We ran r2SCAN+rVV10 on the (100) facet of ordered Ga0.4Al0.6Sb [C2] (4.9 Å thick layer) (remark: doubtful: so small a gap may close between the k-points) and found that its computed band gap is 0.0 eV.